* RuNb₃(001) slab (Cmcm), film thickness 9.0 Å: DFT-PBEsol electron work function 4.46 eV